Computed values

1. ferroelectric orthorhombic HfO$_2$, (F$_{O}$ + Mg$_{Hf}$) complex: DFT-r2SCAN minimum energy found with respect to the nearest pair for charge -1 and defect–defect distance 4.8 Å 0.55 eV, minimum energy found with respect to the nearest pair for charge -1 and defect–defect distance 4.94 Å 0.54 eV
2. diamond-cubic Ge (Fd-3m), Bi on Ge's site next to Sn on Ge's site: DFT-r2SCAN minimum energy found with respect to the nearest pair for charge +1 and defect–defect distance 4.01 Å -0.01 eV, minimum energy found with respect to the nearest pair for charge +1 and defect–defect distance 4.71 Å -0.04 eV, minimum energy found with respect to the nearest pair for charge +1 and defect–defect distance 5.68 Å -0.03 eV
3. molybdenite (MoS$_2$) (P6$_3$/mmc, No. 194), (P$_{S}$ + Ti$_{Mo}$) complex: DFT-r2SCAN (remark: P_S–Ti_Mo(-3) may not be converged) minimum energy found with respect to the nearest pair for charge -3 and defect–defect distance 3.98 Å -0.58 eV, minimum energy found with respect to the nearest pair for charge -3 and defect–defect distance 4.61 Å -1.16 eV, minimum energy found with respect to the nearest pair for charge -3 and defect–defect distance 5.08 Å -0.61 eV
4. ZnO, (Ga$_{Zn}$ + Va$_{O}$) complex: DFT-r2SCAN minimum energy found with respect to the nearest pair for charge +3 and defect–defect distance 3.23 Å -0.31 eV, minimum energy found with respect to the nearest pair for charge +3 and defect–defect distance 3.79 Å -0.47 eV, minimum energy found with respect to the nearest pair for charge +3 and defect–defect distance 4.57 Å -0.50 eV
5. GaAs, (In$_{Ga}$ + O$_{As}$) complex: DFT-r2SCAN minimum energy found with respect to the nearest pair for charge +1 and defect–defect distance 4.7 Å 0.34 eV
6. rutile SnO2 (P42/mnm), F on O's site next to Zn on Sn's site: DFT-r2SCAN minimum energy found with respect to the nearest pair for charge -1 and defect–defect distance 3.61 Å 0.77 eV, minimum energy found with respect to the nearest pair for charge -1 and defect–defect distance 3.81 Å 0.80 eV, minimum energy found with respect to the nearest pair for charge -1 and defect–defect distance 4.26 Å 0.85 eV, minimum energy found with respect to the nearest pair for charge -1 and defect–defect distance 4.67 Å 0.68 eV, minimum energy found with respect to the nearest pair for charge -1 and defect–defect distance 4.83 Å 0.79 eV
7. 4H-SiC, (S$_{C}$ + Va$_{C}$) complex: DFT-r2SCAN minimum energy found with respect to the nearest pair for charge +2 and defect–defect distance 4.35 Å 0.90 eV, minimum energy found with respect to the nearest pair for charge +2 and defect–defect distance 4.36 Å 0.94 eV
8. InGaZnO$_4$ (P2/m, No. 10), (F$_{O}$ + F$_{O}$) complex, an ordered alloy: DFT-r2SCAN minimum energy found with respect to the nearest pair for charge +2 and defect–defect distance 4.42 Å 0.09 eV, minimum energy found with respect to the nearest pair for charge +2 and defect–defect distance 4.47 Å 0.06 eV
9. MgO, (Ga$_{Mg}$ + Sc$_{Mg}$) complex: DFT-r2SCAN minimum energy found with respect to the nearest pair for charge +2 and defect–defect distance 4.21 Å -0.10 eV
10. bixbyite Y$_2$O$_3$, (Ca$_{Y}$ + F$_{O}$) complex: DFT-r2SCAN minimum energy found with respect to the nearest pair for charge 0 and defect–defect distance 4.19 Å 0.29 eV, minimum energy found with respect to the nearest pair for charge 0 and defect–defect distance 4.33 Å 0.25 eV, minimum energy found with respect to the nearest pair for charge 0 and defect–defect distance 4.72 Å 0.25 eV
11. Si, (As$_{Si}$ + Pt$_{Si}$) complex: DFT-r2SCAN minimum energy found with respect to the nearest pair for charge -1 and defect–defect distance 3.85 Å 0.27 eV, minimum energy found with respect to the nearest pair for charge -1 and defect–defect distance 4.52 Å 0.41 eV, minimum energy found with respect to the nearest pair for charge -1 and defect–defect distance 5.45 Å 0.49 eV
12. alpha-Al$_2$O$_3$ (R$\bar{3}$c, No. 167), (Mg$_{Al}$ + Y$_{Al}$) complex: DFT-r2SCAN minimum energy found with respect to the nearest pair for charge -1 and defect–defect distance 3.85 Å -0.10 eV
13. AlN, (S$_{N}$ + Ti$_{Al}$) complex: DFT-r2SCAN minimum energy found with respect to the nearest pair for charge +2 and defect–defect distance 3.08 Å -0.02 eV, minimum energy found with respect to the nearest pair for charge +2 and defect–defect distance 3.64 Å -0.06 eV, minimum energy found with respect to the nearest pair for charge +2 and defect–defect distance 4.37 Å -0.06 eV
14. rutile GeO2 (P42/mnm), Al on Ge's site next to F on O's site: DFT-r2SCAN minimum energy found with respect to the nearest pair for charge 0 and defect–defect distance 3.35 Å 0.39 eV, minimum energy found with respect to the nearest pair for charge 0 and defect–defect distance 3.45 Å 0.39 eV, minimum energy found with respect to the nearest pair for charge 0 and defect–defect distance 3.93 Å 0.44 eV, minimum energy found with respect to the nearest pair for charge 0 and defect–defect distance 4.33 Å 0.37 eV, minimum energy found with respect to the nearest pair for charge 0 and defect–defect distance 4.41 Å 0.42 eV
15. Si2N2O (Cmc21), B on Si's site next to C on N's site: DFT-r2SCAN (remark: B_Si–C_N can rearrange into a lower defect) minimum energy found with respect to the nearest pair for charge -2 and defect–defect distance 3.21 Å -0.26 eV, minimum energy found with respect to the nearest pair for charge -2 and defect–defect distance 3.23 Å -0.30 eV, minimum energy found with respect to the nearest pair for charge -2 and defect–defect distance 3.47 Å -0.35 eV, minimum energy found with respect to the nearest pair for charge -2 and defect–defect distance 3.89 Å -0.52 eV, minimum energy found with respect to the nearest pair for charge -2 and defect–defect distance 3.9 Å -0.50 eV
16. monoclinic ZrO$_2$, (Mg$_{Zr}$ + Nb$_{Zr}$) complex: DFT-r2SCAN minimum energy found with respect to the nearest pair for charge -1 and defect–defect distance 4.56 Å 0.24 eV
17. cubic BN, (Be$_{B}$ + Mg$_{B}$) complex: DFT-r2SCAN minimum energy found with respect to the nearest pair for charge -2 and defect–defect distance 3.61 Å -0.22 eV
18. 2H-WS$_2$ (P6$_3$/mmc, No. 194), (N$_{S}$ + O$_{S}$) complex: DFT-r2SCAN minimum energy found with respect to the nearest pair for charge -1 and defect–defect distance 4.44 Å 0.09 eV, minimum energy found with respect to the nearest pair for charge -1 and defect–defect distance 4.74 Å 0.12 eV
19. GaN, (O$_{N}$ + Va$_{Ga}$) complex: DFT-r2SCAN minimum energy found with respect to the nearest pair for charge -2 and defect–defect distance 3.23 Å 1.26 eV, minimum energy found with respect to the nearest pair for charge -2 and defect–defect distance 3.73 Å 1.35 eV, minimum energy found with respect to the nearest pair for charge -2 and defect–defect distance 3.74 Å 1.36 eV, minimum energy found with respect to the nearest pair for charge -2 and defect–defect distance 4.54 Å 1.38 eV
20. InP, (O$_{P}$ + S$_{P}$) complex: DFT-r2SCAN minimum energy found with respect to the nearest pair for charge +2 and defect–defect distance 5.91 Å -0.09 eV
21. anatase (TiO$_2$), (Nb$_{Ti}$ + Va$_{O}$) complex: DFT-r2SCAN minimum energy found with respect to the nearest pair for charge +3 and defect–defect distance 3.87 Å -0.25 eV, minimum energy found with respect to the nearest pair for charge +3 and defect–defect distance 4.24 Å -0.33 eV, minimum energy found with respect to the nearest pair for charge +3 and defect–defect distance 4.27 Å -0.35 eV
22. rhombohedral LaAlO$_3$ (R$\bar{3}$c, No. 167), (Va$_{Al}$ + Va$_{O}$) complex: DFT-r2SCAN minimum energy found with respect to the nearest pair for charge -1 and defect–defect distance 4.14 Å 0.96 eV, minimum energy found with respect to the nearest pair for charge -1 and defect–defect distance 4.34 Å 0.97 eV, minimum energy found with respect to the nearest pair for charge -1 and defect–defect distance 4.35 Å 0.98 eV
23. cubic diamond (C), (P$_{C}$ + Si$_{C}$) complex: DFT-r2SCAN minimum energy found with respect to the nearest pair for charge +1 and defect–defect distance 2.52 Å -2.00 eV, minimum energy found with respect to the nearest pair for charge +1 and defect–defect distance 2.95 Å -1.97 eV, minimum energy found with respect to the nearest pair for charge +1 and defect–defect distance 3.56 Å -1.88 eV
24. zinc blende Si$_{0.5}$Ge$_{0.5}$, (Ga$_{Si}$ + P$_{Si}$) complex, an ordered alloy: DFT-r2SCAN (remark: Ga_Si–P_Si(0) can rearrange into a lower defect) minimum energy found with respect to the nearest pair for charge 0 and defect–defect distance 5.55 Å 0.09 eV